[r2SCAN meta-GGA] AgAlS4Sn (space group P4322), neutral S-site vacancy: net magnetic moment of the vacancy supercell relative to the pristine supercell = 0.00 μ_B
[r2SCAN meta-GGA] Fe3Ir5 (space group Cmmm), neutral Fe vacancy: net magnetic moment of the vacancy supercell relative to the pristine supercell = 3.11 μ_B
[r2SCAN meta-GGA] LaMn2O8Sr3 (space group Amm2), neutral O-site vacancy: net magnetic moment of the vacancy supercell relative to the pristine supercell = 2 μ_B
[r2SCAN meta-GGA] Ba2Bi2O5 (space group P21/c), neutral O vacancy: net magnetic moment of the vacancy supercell relative to the pristine supercell = 0.00 μ_B
[r²SCAN+U] α-MnMoO4-type chromium vanadate, neutral O-site vacancy: net magnetic moment of the vacancy supercell relative to the pristine supercell = 2 μ_B
[r2SCAN meta-GGA] Cu7Pt3 (space group C2/m), neutral Pt-site vacancy: net magnetic moment of the vacancy supercell relative to the pristine supercell = 0.00 μ_B
[r2SCAN meta-GGA] Ca3Ni8Pt (space group R-3m), neutral Pt-site vacancy: net magnetic moment of the vacancy supercell relative to the pristine supercell = -0.05 μ_B
[r2SCAN meta-GGA] Ba2O4Ta (space group I4/mmm), neutral O-site vacancy: net magnetic moment of the vacancy supercell relative to the pristine supercell = 0.00 μ_B
[r²SCAN+rVV10] MgS3Zn2 (space group Cmc21), neutral Zn-site vacancy: net magnetic moment of the vacancy supercell relative to the pristine supercell = 1.99 μ_B
[r2SCAN meta-GGA] Al5Mn2 (space group P63/mmc), neutral Mn-site vacancy: net magnetic moment of the vacancy supercell relative to the pristine supercell = 2.83 μ_B
[r2SCAN meta-GGA] CdNa2O4Si (space group I-42m), neutral O-site vacancy: net magnetic moment of the vacancy supercell relative to the pristine supercell = 0.00 μ_B
[r2SCAN meta-GGA] SnTe4Zr (space group Cmc21), neutral Sn-site vacancy: net magnetic moment of the vacancy supercell relative to the pristine supercell = 0.00 μ_B
[r2SCAN meta-GGA] Ca3AsN (space group Pnma), neutral Ca vacancy: net magnetic moment of the vacancy supercell relative to the pristine supercell = 0.00 μ_B
[r2SCAN meta-GGA] Ba3NbO15Ta4 (space group P4/mbm), neutral O-site vacancy: net magnetic moment of the vacancy supercell relative to the pristine supercell = 0.00 μ_B
[r2SCAN meta-GGA] osarsite (AsOsS) (space group P21/c), neutral S-site vacancy: net magnetic moment of the vacancy supercell relative to the pristine supercell = 0.00 μ_B
[r2SCAN meta-GGA] La2NaO6Ru (space group P21/c), neutral O-site vacancy: net magnetic moment of the vacancy supercell relative to the pristine supercell = 1.99 μ_B
[r2SCAN meta-GGA] Ca3Ge3Pt2 (space group Cmcm), neutral Pt-site vacancy: net magnetic moment of the vacancy supercell relative to the pristine supercell = 0.00 μ_B
[r2SCAN meta-GGA] Zr3AgN (space group Pm-3m), neutral N vacancy: net magnetic moment of the vacancy supercell relative to the pristine supercell = 0.00 μ_B
[r2SCAN meta-GGA] half-Heusler HfNiSn (space group F-43m), neutral Ni vacancy: net magnetic moment of the vacancy supercell relative to the pristine supercell = 0.00 μ_B
[HSE06 hybrid DFT] HgCd4S5 (space group I-4), neutral S vacancy: net magnetic moment of the vacancy supercell relative to the pristine supercell = 0.00 μ_B
[r2SCAN meta-GGA] NaYZnWO6 (space group P21), neutral O vacancy: net magnetic moment of the vacancy supercell relative to the pristine supercell = 0.00 μ_B
[r²SCAN+rVV10] LiNdS2 (space group P21/c), neutral S-site vacancy (remark: 4f moments left out): net magnetic moment of the vacancy supercell relative to the pristine supercell = 0.00 μ_B
[r2SCAN meta-GGA] NTi3Zr (space group Pm-3m), neutral N-site vacancy: net magnetic moment of the vacancy supercell relative to the pristine supercell = 0.00 μ_B
[r2SCAN meta-GGA] Ni6Pb5Sc3 (space group Immm), neutral Ni-site vacancy: net magnetic moment of the vacancy supercell relative to the pristine supercell = 0.00 μ_B
[r2SCAN meta-GGA] monoclinic indium vanadate (space group C2/m), neutral O-site vacancy: net magnetic moment of the vacancy supercell relative to the pristine supercell = 0.00 μ_B
[r²SCAN+rVV10] AgC2O2 (space group P21/c), neutral O-site vacancy: net magnetic moment of the vacancy supercell relative to the pristine supercell = 0.00 μ_B
[HSE06 hybrid DFT] Ca2NdNbO6 (space group Pc), neutral O vacancy (remark: 4f moments left out): net magnetic moment of the vacancy supercell relative to the pristine supercell = 0.00 μ_B
[r²SCAN+rVV10] Au3HfTe4 (space group P-43m), neutral Au-site vacancy: net magnetic moment of the vacancy supercell relative to the pristine supercell = 0.00 μ_B
[r2SCAN meta-GGA] Ba4MnRe2O12 (space group R-3m), neutral O vacancy: net magnetic moment of the vacancy supercell relative to the pristine supercell = 0.17 μ_B
[r2SCAN meta-GGA] spinel manganese chromite, neutral Cr-site vacancy: net magnetic moment of the vacancy supercell relative to the pristine supercell = 1.75 μ_B
[r²SCAN+rVV10] AlBiO3 (space group Pcca), neutral O-site vacancy: net magnetic moment of the vacancy supercell relative to the pristine supercell = 0.00 μ_B
[r2SCAN meta-GGA] NScZr4 (space group C2/c), neutral N-site vacancy: net magnetic moment of the vacancy supercell relative to the pristine supercell = 0.00 μ_B